1. AlTi₂O₄N in Cmcm: DFT-r2SCAN net moment 0.0 μB/atom